Calculated properties

When the gas-phase reaction SiCl3(NEtMe) → SiCl3 + NEtMe is calculated with CCSD(T)//PBE0-D3(BJ) (remark: not checked against measurements), the bond dissociation enthalpy at 298 K is 411.3 kJ/mol.
We ran PBE0-D3(BJ) on the gas-phase reaction GaH3(C2H4) → GaH3 + C2H4 (remark: this method missed its lab check; a ligand is only loosely held) and found that its bond dissociation enthalpy at 298 K is 39.5 kJ/mol and its reaction entropy at 298 K and 1 bar is 117 J/(mol K).
When the gas-phase reaction RuCl2 → RuCl + Cl is calculated with CCSD(T)//PBE0-D3(BJ) (remark: not checked against measurements; spin-orbit coupling is treated only roughly; the program warned about an electronic state), the bond dissociation enthalpy at 298 K is 406.6 kJ/mol.
When the gas-phase reaction Ti(hmds)(OMe)3 → Ti(OMe)3 + hmds (hmds: bis(trimethylsilyl)amido) is calculated with ωB97M-V//PBE0-D3(BJ) (remark: not checked against measurements; unsure, as CCSD(T) disagrees), the bond dissociation enthalpy at 298 K is 362.4 kJ/mol, the Gibbs energy of reaction at 298 K and 1 bar is 286 kJ/mol, the Gibbs energy of reaction at 500 K and 1 bar is 233 kJ/mol and the Gibbs energy of reaction at 700 K and 1 bar is 180 kJ/mol.
We ran PBE0-D3(BJ) on the gas-phase reaction ZnMe(SiH3) → Zn(SiH3) + Me (remark: the same calculation in ωB97M-V missed its lab check) and found that its bond dissociation enthalpy at 298 K is 285.4 kJ/mol and its reaction entropy at 298 K and 1 bar is 144 J/(mol K).
We ran r²SCAN-D4//PBE0-D3(BJ) on the gas-phase reaction GaMeCl2 → GaMeCl + Cl (remark: not checked against measurements) and found that its bond dissociation enthalpy at 298 K is 421.8 kJ/mol.
We ran PBE0-D3(BJ) on the gas-phase reaction SbI → Sb + I and found that its bond dissociation enthalpy at 298 K is 211.5 kJ/mol and its reaction entropy at 298 K and 1 bar is 93 J/(mol K).
We ran ωB97M(2)//PBE0-D3(BJ) on the gas-phase reaction Mo(OMe)4 → Mo(OMe)3 + OMe (remark: not checked against measurements; a ground state's spin is unsure) and found that its bond dissociation enthalpy at 298 K is 330.8 kJ/mol.
When the gas-phase reaction SeMe(NMe2) → SeMe + NMe2 is calculated with ωB97M-V//PBE0-D3(BJ) (remark: not checked against measurements), the bond dissociation enthalpy at 298 K is 196.4 kJ/mol, the Gibbs energy of reaction at 298 K and 1 bar is 144 kJ/mol, the Gibbs energy of reaction at 500 K and 1 bar is 108 kJ/mol and the Gibbs energy of reaction at 700 K and 1 bar is 73 kJ/mol.
We ran PBE0-D3(BJ) on the gas-phase reaction PdMe2(cod) → PdMe(cod) + Me (cod: 1,5-cyclooctadiene) (remark: not checked against measurements) and found that its bond dissociation enthalpy at 298 K is 230.9 kJ/mol and its reaction entropy at 298 K and 1 bar is 179 J/(mol K).
When the gas-phase reaction GeF3Cl → GeF2Cl + F is calculated with ωB97M(2)//PBE0-D3(BJ), the bond dissociation enthalpy at 298 K is 513.8 kJ/mol.
We ran PBE0-D3(BJ) on the gas-phase reaction SnCl3(hmds) → SnCl3 + hmds (hmds: bis(trimethylsilyl)amido) (remark: not checked against measurements) and found that its bond dissociation enthalpy at 298 K is 314.6 kJ/mol and its reaction entropy at 298 K and 1 bar is 219 J/(mol K).